Computed values

Ti₂HfO₆ (space group Pbcn) by HSE06 hybrid DFT -> volume 10.4 Å³/atom
ZnCa₂Sb₂O₈ (space group C2/m) by HSE06 hybrid DFT -> theoretical band gap 3.92 eV